* N₂O* → NO* + N* on Cp-precovered Ru(0001) (1.9 Cp/nm²), cell cross-section 1.59 nm^2: rev-vdW-DF2 (remark: this method missed its lab check on clean surfaces' barriers; the clean surface's value is doubtful; the clean surface's cell may differ in width) ΔE_a,app (covered − clean), with gas-phase reference states -0.18 eV
* Si₂Cl₆* → 2 SiCl₃* on Cl-precovered, Si-terminated NiSi₂(111) (7.8 Cl nm⁻²), cell cross-section 1.15 nm^2: r²SCAN+rVV10//rev-vdW-DF2 (remark: the same calculation in rev-vdW-DF2 missed its lab check on clean surfaces' barriers; only an estimate, as no saddle converged; the clean surface's value is doubtful; it binds differently on the clean surface) ΔE_a,app (covered − clean), with gas-phase reference states 1.91 eV